Calculated properties

| Crystal | Symmetry | Functional | Remark | Formation energy [eV/atom] |
|---|---|---|---|---|
| rhombohedral Au2W3Ti3 | R32 | rev-vdW-DF2 | doubtful: it includes the strain energy of another functional's geometry | -0.1 |
| monoclinic ordered ZrSe0.75S1.25 | Cm | rVV10 | - | -1.6 |
| orthorhombic Pt4MoTa | Pmmm | r²SCAN+SOC | - | -0.6 |
| orthorhombic Zn3BeS4 | Amm2 | DFT (LDA) | doubtful: it includes the strain energy of another functional's geometry | -0.9 |
| trigonal VWSe2Te2 | P3m1 | PET-OMat-S (machine-learned potential) | doubtful: it includes the strain energy of another functional's geometry | -0.4 |
| orthorhombic PbCu2S2Se | Imm2 | DFT-PBEsol | - | -0.2 |
| Sn5S4Se | R-3m | DFT-r2SCAN | - | -0.4 |
| rhombohedral InYH6 | R-3m | PET-MAD-S 1.6 (machine-learned potential) | - | 0.1 |
| tetragonal MoZr5Si4 | P4/m | DFT (LDA) | - | -0.9 |
| rhombohedral Sr2NaO6I | R-3 | SevenNet-l3i5+D3(BJ) (machine-learned potential) | - | -2.0 |
| rhombohedral AlSc2In2N5 | R3m | DFT-PBEsol | - | -1.0 |
| monoclinic Y3LaTe4F4 | P2/m | PET-MAD-S 1.6 (machine-learned potential) | - | -2.9 |
| tetragonal PbTe3 | P4/mmm | MS-PBEl | - | -0.1 |
| tetragonal Zn2Ru2YC | P4/mmm | DFT-HSE06 | - | -0.4 |
| rhombohedral ordered Cd0.25Hg0.75Te | R3m | DFT-r2SCAN | - | -0.3 |
| rhombohedral Ge3H12GaN | R3m | PET-MAD-S 1.6+D3(BJ) (machine-learned potential) | - | 0.1 |